compound; theory; remark; ΔrH(298 K) [kJ mol⁻¹]
gas-phase ligand exchange AlH(CH3)2 + Si(CH3)3(N(CH3)2) → Al(N(CH3)2)(CH3)2 + SiH(CH3)3; r²SCAN-D4//ωB97X-D3(BJ); not checked against measurements; -44.2
formation of Zr(SiF₃)F₃ from ZrF₄ and SiF₂ via gas-phase insertion; PBE0-D3(BJ)//ωB97X-D3(BJ); "the same calculation in ωB97M-V missed its lab check on transition metals' reaction enthalpies; a species has a lower isomer"; -63.8